Within PBE0-D3(BJ)/SMD//B3LYP-D4, Ge–Ge bond scission by HF2⁻ in water for the germanium model cluster GeH2(GeH3)–GeH3 (4 additional explicit water molecules, 1 M etchant, direct pathway without adduct formation) (remark: this method missed its lab check; a structure keeps a stray imaginary mode) is found to have a product-complex free energy at 25 °C, referenced to the free reactants of 50.4 kJ/mol.
Within ωB97M-V/C-PCM//B3LYP-D4, aqueous-phase scission of the tungsten–oxygen bond in WO2(OH)-OWO2OH (a molecular model for WO3) by HF (explicit solvation by 6 further H2O, 1 mol dm⁻³ etchant, mechanism in which the metal first coordinates the new ligand) (remark: this method missed its lab check; includes the metal's uptake of water; the metal may hold too few waters; forms with a further bridge, which can be much lower, were left out) is found to have a product-complex free energy at 25 °C, referenced to the free reactants of -102.3 kJ/mol.